{"formula": "Rh₂Pt₅", "sg": "C2/m, No. 12", "xc": "PET-MAD-S 1.6 (machine-learned potential)", "formation energy from the elements [eV per atom]": -0.05}
{"formula": "FePd2O6", "case": "Ni substituting for Pd in a sheet, 1 in 8", "xc": "DFT-LDA", "vacuum work function [eV]": 7.32}
{"formula": "A-site-ordered perovskite CaCu₃Mn₄O₁₂", "case": "neutral calcium on the copper site (CaCu), cell size N_atoms = 40", "xc": "N12", "total spin magnetic moment of the cell [Bohr magnetons]": 19, "largest local magnetic moment (spin contribution) [Bohr magnetons]": 2.427}
{"formula": "V₅RuFe₄(101) surface", "sg": "P4/mmm, No. 123", "case": "8.5 Å thick", "xc": "DFT (PBEsol)", "remark": "doubtful", "specific surface energy [J m-2]": 3.12}
{"formula": "Zr3O2", "case": "(10-11) film, about 12 Å thick, with Ti for the outermost Zr", "xc": "r2SCAN meta-GGA", "magnetic moment per atom [Bohr magnetons per atom]": 0.08}
{"formula": "Mg₂Cd₂TeS₃", "sg": "Cm, No. 8", "xc": "MACE-MPA-0+D3(BJ) (machine-learned potential)", "average volume per atom [Å³/atom]": 26.2}
{"formula": "Ta₂Ni₅(010) surface", "sg": "Ibam, No. 72", "case": "10.9 Å thick", "xc": "EAM (force field)", "specific surface energy [J m-2]": 2.11}
{"formula": "Cs₄RbCuSb₂", "sg": "R-3m, No. 166", "xc": "OFR2", "remark": "doubtful: it includes the strain energy of another functional's geometry", "formation energy from the elements [eV per atom]": -0.40}